First-principles data

At the r²SCAN+D3(BJ) level, NbO2F [Cc] shows an average volume per atom of 14.1 Å^3/atom.